According to LDA, TaCuCo4 (F-43m) (remark: doubtful: it includes the strain energy of another functional's geometry) has a ΔEf of -0.08 eV per atom.